Q: What does r²SCAN give for B substituting for Si (site 7 of 8) in SiGe in P21 (1 in 16)?
A: The a-axis lattice constant is 11.01 Å, the cell length b is 5.496 Å, the c-axis length is 11.01 Å, the average bond length at the dopant site (4 nearest neighbors) is 2.115 Å and the lattice volume change on a per-atom basis is -2.636 %.

Task: estimate the GGA-PBE result for KMnS$_2$ in C2/c.
Answer: a-axis lattice constant 7.108 Å, cell length b 11.47 Å, c-axis length 5.238 Å, D$_{calc}$ 2.650 g/cm³, mean nearest-neighbour distance 2.469 Å and β (conventional cell) 111.9 degrees

Task: estimate the GGA-PBEsol result for mercury at the aluminum position ($\mathrm{Hg_{Al}}$) in AlBN$_2$ in Pmc2$_1$ (12.5% Hg).
Answer: a-axis lattice constant 2.802 Å, cell length b 5.116 Å, c-axis length 4.626 Å, average bond length at the dopant site (4 nearest neighbors) 2.134 Å and lattice volume change on a per-atom basis 2.944 %

Q: What does PBE+D3(BJ) give for scandium at the zirconium position ($\mathrm{Sc_{Zr}}$) in Ti$_2$ZrS$_6$ in P$\bar{3}$m1 (1 in 4)?
A: The a-axis lattice constant is 3.460 Å, the c-axis length is 16.46 Å, the average bond length at the dopant site (6 nearest neighbors) is 2.512 Å and the lattice volume change on a per-atom basis is -1.405 %.